DFT results

Task: estimate the rev-vdW-DF2 result for Ge₂SSe₃ [P-1].
Answer: formation enthalpy -0.2 eV per atom